near-interface Fe_In in an a-HfO₂/a-In₂O₃ stack, 3.0 Å from interface 1 on the amorphous In₂O₃ side by HSE06 (remark: one site in one model; a metastable level; the glass itself may hold the carrier) → (+1/0) charge transition level above the VBM of amorphous In₂O₃ 1.30 eV